Simulation summary

In the lab, ZnAl2O4 (Fd-3m) shows a = 8.085 Å (gahnite, spinel, 299 K, X-ray diffraction). BEEF-vdW gives gahnite (zinc aluminate) an a-axis length of 8.187 Å.